r²SCAN predicts that In4Al2B2Sb3As5 [Amm2, #38] (+1.12% shear strain between [100] and [010]) has an average nearest-neighbor distance ⟨dNN⟩ of 2.381 Å, a minimum distance from Al to its nearest neighbors of 2.449 Å and a longest Al bond length in the first coordination shell of 2.619 Å. SevenNet-l3i5 (machine-learned potential) gives Ba4SbNbS8 [C2/m, #12] (+2.4% uniaxial strain along [010]) a volume per atom of 29.0 Å³/atom. PET-MAD-S 1.6 (machine-learned potential) predicts that CoNiSi4 [P4/mmm, #123] (-2% biaxial strain in the (001) plane) has a volume per atom of 12.4 Å³/atom. PET-OMAD-S (machine-learned potential) gives GaVC2 [Cm] (+3% biaxial strain in the (001) plane) a strain energy Es of 16.25 meV per atom and an avg. in-plane stress (+ = tension) of 7.131 GPa. r²SCAN predicts that Ti2CN [Pmm2, #25] (+2.4% biaxial strain in the (100) plane) has a volume per atom of 10.7 Å³/atom. GGA-PBE predicts that ordered Sn0.375Si0.125Ge0.5 [P3m1, #156] (+2% uniaxial strain along [0001]) has an a-axis length of 4.238 Å, a lattice constant c of 14.48 Å, a calculated density of 4.973 g cm⁻³, an average nearest-neighbor distance ⟨dNN⟩ of 2.600 Å, a minimum distance from Sn to its nearest neighbors of 2.645 Å and a longest Sn bond length in the first coordination shell of 2.785 Å. PBE+D3(BJ) gives ordered In0.25Ga0.75Se [P3m1, #156] a hole effective mass (harmonic mean over directions) of 0.189 m_e. GGA-PBE predicts that CoNiCu2 [Pmm2, #25] has an electronic density of states near the Fermi level (within about 0.2 eV) of 0.981 states/eV per atom, a mean Fermi velocity ⟨vF⟩ of 2.616 10⁵ m/s, a spin polarisation in the vicinity of the Fermi level of -60.80 % and a maximum atom-resolved spin moment of 1.661 μB.